Computed values

Compound, Space group, measured, Theory, Result
tetragonal Cs2OsF6, "I4/mmm, #139", -, DFT-r2SCAN, net spin moment 0.00 μB per atom
hexagonal VS2, "P63mc, #186", -, r²SCAN+rVV10, main component V_zz of the EFG tensor at V -5.28 ×10²¹ V/m²; V quadrupolar asymmetry parameter η_Q 0.00; V NQCC (absolute value) 6.64 MHz; highest-frequency V NQR line 1.42 MHz
monoclinic C12H12CoN4O4, "C2/c, #15", -, DFT-HSE06, calculated E_gap 3.54 eV
triclinic C8H8Cl3N3O4S2, "P-1, #2", -, r²SCAN+rVV10, electron effective mass m* 15.00 m0
rhombohedral HfNb2Zn6, "R-3m, #166", -, DFT-r2SCAN, 450 nm reflectance 47 %; 550 nm reflectance 51 %; 633 nm reflectance 52 %; 650 nm reflectance 53 %
rhombohedral V2MoCo9, "R3m, #160", -, DFT-r2SCAN, Drude plasma frequency 2.77 eV; root mean square (RMS) electron velocity on the Fermi surface 2.26 ×10⁵ m/s; electrical resistivity times electron MFP 19.3 ×10⁻¹⁶ Ω m²; transport spin polarisation -38 %
triclinic BaBr4, "P-1, #2", -, r²SCAN+rVV10, energy above the ground-state hull 25 meV per atom; atomization energy per atom 3.14 eV/atom; volumetric mass density 4.62 g/cc
triclinic Hg2As2O7, "P-1, #2", -, DFT-r2SCAN, E_form -1.00 eV/atom
orthorhombic Sc5Ni2In4, "Pbam, #55", -, DFT-r2SCAN, net spin moment 0.00 μB per atom
rock salt SnP, -, -, DFT-r2SCAN, elastic stiffness constant C11 174 GPa; elastic stiffness constant C12 36.4 GPa; elastic stiffness constant C44 39.7 GPa
monoclinic Ba2NpCl8, "C2/m, #12", -, r²SCAN+rVV10, magnetisation μ_0M 0.12 T
cubic ScPd2Cu, "Fm-3m, #225", -, DFT-r2SCAN, Bader volume averaged over Sc sites 9.8 Å^3; Bader volume averaged over Pd sites 19.0 Å^3; Bader volume averaged over Cu sites 13.1 Å^3
tetragonal Tl2HgGeSe4, "I-42m, #121", -, r²SCAN+rVV10, "calculated direct gap E_g,dir with spin-orbit coupling included 0.73 eV"
monoclinic ZrTeS4, "P2/m, #10", -, r²SCAN+rVV10, elastic stiffness constant C46 -4.6 GPa
hexagonal GdInO3, "P63cm, #185", -, DFT-r2SCAN, elastic stiffness constant C11 222 GPa; elastic stiffness constant C12 115 GPa; elastic stiffness constant C13 115 GPa; elastic stiffness constant C33 260 GPa; elastic stiffness constant C44 68.8 GPa
hexagonal BaBr2, -, "BaBr2 (Pnma): refractive index 1.75 (at 589 nm, 298 K); BaBr2 (orthorhombic, Pnma): refractive index 1.75 (at 589 nm)", r²SCAN+rVV10 shifted to the HSE06 gap, n(E ⊥ c) at 589 nm 1.93; real part of the refractive index for E ∥ c at 589 nm 1.90